Ag4AsSe4Cl (I-4, #82) | r2SCAN meta-GGA | net moment 0.00 μB per atom
KMn2FeO6 (C2/m), temperature: 300 | Boltzmann equation in PET-OMat, on a structure that the potential relaxed and DFT didn't (remark: without scattering by spins) | mean lattice thermal conductivity at 300 K by the Boltzmann equation in a learned potential 19.95 W/(m K) | lattice thermal conductivity in its best direction at 300 K by the Boltzmann equation in a learned potential 30.80 W/(m K) | lattice thermal conductivity in its worst direction at 300 K by the Boltzmann equation in a learned potential 1.70 W/(m K) | ratio of the best direction's lattice thermal conductivity to the worst's at 300 K by the Boltzmann equation in a learned potential 18.15 | mean lattice thermal conductivity with one isotope of each element at 300 K by the Boltzmann equation in a learned potential 20.08 W/(m K) | lattice thermal conductivity along a at 300 K by the Boltzmann equation in a learned potential 30.79 W/(m K)